Simulation summary

Calculations on AgZn2InSe4 (No. 156) with r2SCAN+rVV10 yield a density of 6.18 g/cm³, an energy above competing phases of 35 meV/atom and a cohesive energy of 3.13 eV/atom.

With r2SCAN, we obtain for the (110) face of Y2CdS4 (No. 119) a surface energy of 0.76 J/m².

With r2SCAN, we obtain for the (100) face of rocksalt chromium monotelluride a surface energy of 0.39 J/m².

Calculations on V6InSn (No. 200) with r2SCAN yield a shear modulus of 63 GPa and a Young's modulus of 160 GPa.

With r2SCAN, we obtain for SrCoGe (No. 109) (remark: not an altermagnet) a spin polarisation of a current along its best direction of 0.00 %, a largest altermagnetic splitting of 0.00 eV and a mean altermagnetic splitting of 0.000 eV.

With r2SCAN+U, we obtain for MgAl4V3B4O16 (No. 6) a largest atomic moment of 2.25 μB, a magnetisation of 0.00 T and a lead of parallel spins over the best other order of -17 meV per magnetic atom.

Calculations on NaLiHgGe (No. 62) with r2SCAN yield a magnetic moment of 0.00 μB per atom.

Calculations on SrBi2NiSe5 (No. 11) with r2SCAN yield a formation energy of -0.80 eV per atom.

With r2SCAN+rVV10, we obtain for GeIrF8 (P21212) a calculated band gap of 0.25 eV.

With HSE06, we obtain for Y5AsP3 (Cm) a formation energy of -1.62 eV per atom.

With r2SCAN+rVV10, we obtain for RuPS3 (C2/m) a bulk modulus of 50 GPa.

Calculations on CuCd2O3 (No. 14) with r2SCAN+U (remark: the magnetic order is undecided) yield a largest atomic moment of 0.67 μB, a magnetisation of 0.00 T and a lead of parallel spins over the best other order of -1 meV per magnetic atom.

With r2SCAN, we obtain for BaRu2O6 (No. 162) a bulk modulus of 100 GPa.

Calculations on Hf3W2Tc4Zn (No. 123) with r2SCAN yield a magnetic moment of 0.00 μB per atom.

Calculations on orthorhombic bismuth metasilicate (No. 36) with r2SCAN yield a formation energy of -1.99 eV per atom.

Calculations on MoIrAl3 (No. 225) with the learned potential PET-MAD, at its own relaxed structure and not DFT's yield a volume in a learned potential, at its own relaxed structure of 14.73 Å³ per atom, a formation energy in a learned potential, at its own relaxed structures of -0.526 eV per atom and an energy above rivals in a learned potential, at its own relaxed structures of 126 meV per atom.

With r2SCAN+rVV10, we obtain for Zn2OTe (No. 33) a magnetic moment of 0.00 μB per atom.

With HSEsol, we obtain for Zn2NiO3 (P-3m1) (remark: the magnetic order is undecided) a magnetic moment of 0.00 μB per atom.

Calculations on Zn6Fe10S21 (No. 1) with r2SCAN yield a shear modulus of 23 GPa and a Young's modulus of 58 GPa.

With r2SCAN, we obtain for SrLa2CuO5 (No. 123) a density of 6.31 g/cm³, an energy above competing phases of 99 meV/atom and a cohesive energy of 5.90 eV/atom.

With r2SCAN, we obtain for the (100) face of Sc3CoC4 (No. 71) a surface energy of 2.26 J/m².

Calculations on La4BiO4I (No. 65) with r2SCAN yield a formation energy of -3.10 eV per atom.

Calculations on Cr4Al (No. 166) (double counting: fixed, bands: pbesol, kelvin: 600) with PBEsol+DMFT at 600 K with a fixed double counting, paramagnetic yield a paramagnet's gap by DMFT of 0.0 eV, a mass enhancement by DMFT of 1.47, an electronic heat capacity coefficient γ by DMFT, per formula unit of 15.3 mJ/(mol K²), a paramagnet's largest lasting local moment along one axis by DMFT of 0.46 μB and a largest instantaneous local moment along one axis by DMFT of 2.15 μB.

Calculations on 4H-aluminum nitride (No. 186) with r2SCAN yield a calculated gap's slope with the logarithm of the volume of -1.53 eV, a gap's slope with pressure of 7.3 meV per GPa and a calculated least direct gap's slope with the logarithm of the volume of -9.15 eV.

Calculations on KCuNiF6 (No. 10) with r2SCAN+U yield a density of 3.94 g/cm³, an energy above competing phases of 9 meV/atom and a states at Fermi level of 0.16 per eV per atom.

Calculations on Sr2YBiSe5 (No. 12) with r2SCAN yield a formation energy of -1.78 eV per atom.

Calculations on BaNb2Ni (No. 38) with r2SCAN yield a magnetic moment of 0.04 μB per atom.

Calculations on Sc2Au4ZnAl (No. 123) with r2SCAN, harmonic yield a lowest optical phonon at Γ (negative if imaginary) by r2SCAN of 25 cm⁻¹, a highest phonon at Γ without the LO shift by r2SCAN of 252 cm⁻¹, a lowest phonon among the waves that double the cell (negative if imaginary) by r2SCAN of -2 cm⁻¹ and a top of the phonon spectrum by r2SCAN of 260 cm⁻¹.

Calculations on NiMnTi2N4 (No. 123) with r2SCAN yield a volume of 9.3 Å³ per atom.

Calculations on the (11-23) face of Cu2CrV3S8 (No. 166) with r2SCAN+rVV10 yield a surface energy of 0.88 J/m².

With r2SCAN, we obtain for Ti2Mn3Fe (R-3m) a volume of 13.2 Å³ per atom.

Calculations on CsFeO2 (No. 227) with r2SCAN+U yield a formation energy of -1.76 eV per atom.